Calculated properties

Within SG4, Sb2AlP2As (P-3m1) is found to have an energy of formation of 0.0 eV per atom.

Within LAK, In5Sb3Te3 (Pmm2) (remark: doubtful: it includes the strain energy of another functional's geometry) is found to have an energy of formation of -0.4 eV per atom.

Within BEEF-vdW, cubic Ca4O12PbZr3 (No. 229) is found to have an energy of formation of -2.8 eV per atom.

rhombohedral Mo3N (No. 167) was studied in r2SCAN, where its energy of formation equals -0.2 eV per atom.

Hf2Se4IBr3 (P1) was studied in HSE06+D3(BJ), where its energy of formation equals -1.3 eV per atom.

Within PET-OMAD-S (machine-learned potential), half-Heusler HfPtGe (F-43m) is found to have an energy of formation of -1.0 eV per atom.

VGa (Cmcm) was studied in RPA@r2SCAN (remark: doubtful: it includes the strain energy of another functional's geometry), where its energy of formation equals -0.2 eV per atom.

orthorhombic AsCo4Eu2P3 (No. 38) was studied in r2SCAN (remark: doubtful: it relaxed to a cell whose proportions differ from the given one's by over 8%), where its energy of formation equals -0.9 eV per atom.

orthorhombic Ca2MgSTe2 (No. 71) was studied in WC, where its energy of formation equals -1.6 eV per atom.

triclinic PS2Te (No. 1) was studied in rVV10, where its energy of formation equals -0.1 eV per atom.

tetragonal AgBa2O4 (No. 139) was studied in WC, where its energy of formation equals -1.9 eV per atom.

Within r2SCAN, monoclinic Ag2In2SSe3 (No. 6) is found to have an energy of formation of -0.5 eV per atom.